BeCd₄S₅ [I4̄m2, no. 119] | r2SCAN+rVV10 | formation energy -0.9 eV/atom
Ge₄PbSi₃ [Pm, no. 6] | DFT (LDA) (remark: doubtful: it includes the strain energy of another functional's geometry) | formation energy 0.1 eV/atom
RbY2TlTe4 [P-6m2] | vdW-DF-C09 (remark: doubtful: it includes the strain energy of another functional's geometry) | formation energy -1.3 eV/atom
Ag₃AuLa₂ [Pmm2, no. 25] | DFT-HSE06 | formation energy -0.4 eV/atom
Mg3AsClI2 [Pm] | DFT-r2SCAN | formation energy -1.2 eV/atom
HfSnGe2O8 [Cmm2] | DFT-PBEsol | formation energy -2.1 eV/atom
AlCuNiZn [F4̄3m, no. 216] | DFT (LDA) | formation energy -0.4 eV/atom
MgMnSi [P4/nmm] | rSCAN (remark: not the ground state; doubtful: it includes the strain energy of another functional's geometry) | formation energy -0.3 eV/atom
AlLaZn [Imma, no. 74] | DFT (LDA) | formation energy -0.4 eV/atom
CsRbBi2F8 [C2] | SevenNet-l3i5+D3(BJ) (machine-learned potential) | formation energy -2.7 eV/atom
Mo3W2Ru [P4/mmm] | DFT-HSE06 | formation energy 0.1 eV/atom
Hg₃STe₃Zn [R3m, no. 160] | DFT-PBEsol | formation energy -0.2 eV/atom
KAuTe [P63/mmc] | rev-vdW-DF2 | formation energy -0.7 eV/atom
B₂Co₂Lu [Fddd, no. 70] | SevenNet-l3i5 (machine-learned potential) | formation energy -0.6 eV/atom
RbNa2P [Pmmn] | DFT-PBEsol | formation energy -0.3 eV/atom
NbPt [P4/mmm, no. 123] | DFT (LDA) | formation energy -0.7 eV/atom